DFT results

With PBEsol, we obtain for PbF2 (Fm-3m) (+2.4% biaxial strain in the (001) plane) a hole conductivity effective mass (directional harmonic mean) of 3.323 m0, an E_strained − E_unstrained of 6.363 meV/atom and an average of the two in-plane principal stresses (tension taken as positive) of 2.806 GPa.

With LDA, we obtain for rock-salt RbH (Fm-3m) a hole conductivity effective mass (directional harmonic mean) of 0.761 m0.